Calculated properties

compound; symmetry; system; functional; remark; result
tetragonal InRu₃Zr₂; P4/mmm, #123; V_Zr⁰ defect, 24-atom cell, from the pure elements; r²SCAN; -; E_f 5.66 eV
D022 vanadium trialuminide; I4/mmm, #139; Ir_V defect, 1 in 9; HSE; -; substitution energy -0.07 eV
(110) tetragonal AgIn₄Mg₅ surface; P4/mmm, #123; 6.9 Å film; LDA; -; N(E) within ~0.2 eV of E_F 0.584 states/eV per atom
(101̄0) trigonal CoRh surface; P3̄m1, #164; 9.0 Å film; SOGGA; doubtful: it includes the strain energy of another functional's geometry; γ_surf 2.76 J m-2
Hf9Ta2NbO3; P-3m1; -; r²SCAN; doubtful: the cell and its end members may not have kept one structure; ΔE_mix vs. Pm3̄m Hf₃NbO and Pm3̄m Hf₃TaO -0.295 meV atom⁻¹
InAu3Sn3; R-3; -; GGA-PBEsol; -; average volume per atom 24.3 Å³/atom
triclinic AsGa₂In₃Sb₄; P1, #1; Mg_In defect (next to 1 As and 3 Sb), 1 in 9; r²SCAN; -; calculated energy gap between occupied and unoccupied states 0.000 eV
(010) monoclinic CGe₉ surface; Cm, #8; 3.9 Å film; HSE; -; ionisation energy 4.81 eV
monoclinic Hf₃O₈Zr; Pm, #6; -; evGW0@r2SCAN; -; "calculated largest gap near E_F 4.769 eV; calculated energy gap between occupied and unoccupied states 4.769 eV"
tetragonal AgAsCuO₄; I4̄, #82; Pt_Ag defect, 1 in 4; HISS; -; "calculated energy gap between occupied and unoccupied states 0.000 eV; net spin magnetic moment per cell 3 μ_B; largest on-site spin moment 0.811 μ_B"
hexagonal Ag₂Al₃La; P6/mmm, #191; Al_Ag⁰ defect, 36-atom cell; r²SCAN; -; N(E) within ~0.4 eV of E_F 0.325 states/eV per atom
orthorhombic AlNiW; Cmmm, #65; -; PET-OMat-S (machine-learned potential); doubtful: it relaxed to a cell whose proportions differ from the given one's by over 8%; incompressibility 197 GPa
trigonal PRhTa; P31m, #157; Cᵢ⁰ defect, 27-atom cell; HSE; doubtful: the average over energy may be far from the value at the Fermi level itself, and can even change the other way; N(E) within ~0.4 eV of E_F 0.331 states/eV per atom
rhombohedral copper chromium disulfide; R3m, #160; Crᵢ⁰ defect, 28-atom cell; WC; doubtful: the moment doesn't fit the electron count, so bands are partly filled on this k-mesh; "net spin magnetic moment per cell 23.64 μ_B; largest on-site spin moment 3.230 μ_B"
Cr2RhN; R3m; (11-20) surface, 5.4 Å film; GGA-PBEsol; doubtful; calculated bandgap energy 0.00 eV
Hf4S2Se5Te; Pm; neutral Se vacancy (site 2 of 5), 48-atom cell, from the pure elements; rMS-RPBEl; doubtful: it includes the strain energy of another functional's geometry; E_f 2.93 eV
WMo; Amm2; neutral Mo vacancy (site 1 of 3), 36-atom cell, Mo-rich; r²SCAN; doubtful; E_f 3.49 eV
hexagonal AuGaSc; P6̄m2, #187; Au_Sc⁰ defect (site 2 of 2), 36-atom cell; HSE; -; N(E) within ~0.4 eV of E_F 0.341 states/eV per atom
tetragonal Al₂Sc₉Zr; P4/mmm, #123; Ga_Al defect, 1 in 4; GGA-PBEsol; -; N(E) within ~0.4 eV of E_F 1.288 states/eV per atom
orthorhombic Ag₃Al₂Ga₆InLa₃; F222, #22; -; MACE-MPA-0 (machine-learned potential); -; average volume per atom 21.3 Å³/atom
monoclinic CaFeO₅Sb; C2/c, #15; V_Fe⁰ defect, 32-atom cell; HSE; -; "calculated energy gap between occupied and unoccupied states 1.276 eV; net spin magnetic moment per cell 6 μ_B; largest on-site spin moment 3.955 μ_B"
FeCoZn; I4mm; (100) surface, 11.4 Å film; GGA-PBEsol; -; work function Φ 4.02 eV
cubic manganese aluminum; Pm3̄m, #221; Ni_Mn defect, 1 in 16; LDA; -; "N(E) within ~0.4 eV of E_F 1.100 states/eV per atom; spin polarisation in the vicinity of the Fermi level -60.31 %; net spin magnetic moment per cell 27.86 μ_B; largest on-site spin moment 2.242 μ_B"
(010) orthorhombic PdRh₅Y₆ surface; Cmmm, #65; 14.4 Å film; r²SCAN; -; N(E) within ~0.2 eV of E_F 0.530 states/eV per atom
ZrSn3S6Te2; Cm; Cl substituting for S (site 2 of 4), 1 in 12; r²SCAN; -; N(E) within ~0.4 eV of E_F 0.224 states/eV per atom
PS2; P-3m1; -; HSE06+D3(BJ); -; calculated bandgap energy 0.00 eV
monoclinic Ge₅SeSnTe₅; Pm, #6; Cu_Sn defect, 1 in 4; r²SCAN; -; substitution energy 0.45 eV
rhombohedral Hf₂RhTi₃; R3̄m, #166; Ti_Hf⁰ defect, 24-atom cell; HSE03; -; N(E) within ~0.4 eV of E_F 1.089 states/eV per atom
(112̄0) hexagonal BaCdOPo surface; P6₃mc, #186; 8.9 Å film; r2SCAN+D4; -; ionisation energy 4.75 eV
BaRu2Ge2; Fddd; (100) surface, 11.0 Å film; r²SCAN; -; γ_surf 1.39 J m-2
monoclinic Au₂Pd₆Zr; C2/m, #12; V_Pd⁰ defect (next to 4 Au, 5 Pd and 3 Zr), 36-atom cell, from the pure elements; r²SCAN; -; E_f 1.55 eV
monoclinic AsCoP; P2₁/c, #14; -; r²SCAN; -; "energy at which optical absorption first reaches 10 per micrometre 1.156 eV; optical reflectance for 589 nm light 48.32 %; index of refraction n for 193 nm light 1.484; imaginary part of the refractive index at 193 nm 2.640"